When a gallium-vacancy complex (GaSi–VSi) in diamond cubic elemental silicon (charge -1, spin 1, about C3v symmetry, nucleus: Si with 4 Si at 2.36 to 2.37 Å, 3.98 Å from the atom with the most spin, mean of 3 alike) is calculated with HSE06, the site spin magnetisation (Voronoi-cell integration) is 0.025 electrons, the s-orbital spin population in the atom's PAW sphere is 0.002 electrons, the spin-up minus spin-down p occupation in the atom's PAW sphere is 0.009 electrons and the d-orbital spin population in the atom's PAW sphere is 0.001 electrons.